With rev-vdW-DF2//r²SCAN+rVV10, we obtain for the reaction 1/2 Cl2(g) → Cl(surface) on initially bare NiSi(010), in the setting Pnma, whose b is the shortest axis, after adsorbing 3.5 Cl per nm² (1.13 nm² cell) (remark: not checked against measurements; the starting surface has a lower form) a mean differential reaction energy over the range from zero to this coverage of -2.23 eV and a ΔEr averaged over the coverage interval starting at 0.9 nm⁻² and ending at this coverage of -2.19 eV.